Calculated properties

HSE06 (relaxed in HSE06) gives H_O (one H on an O site) in amorphous In-Ga-Zn oxide with In:Ga:Zn = 4:2:3 (remark: a learned potential made the glass; not checked against measurements; in r2SCAN it would probably ionise first at some sites) a σ_sites of the minimum single-hop barrier for H moving from a metal to a hydroxyl, q = +1 of 0.21 eV and a standard deviation of the minimum single-jump activation energy across sites (H hopping among metals, charge +1) of 0.58 eV.
r2SCAN + spin-orbit coupling gives orthorhombic ZrGa2 (space group Cmmm) (r2SCAN structure, axes a < c < b) a Sharvin conductance per unit area through the (111) plane of 0.419 ×10¹⁵ S/m².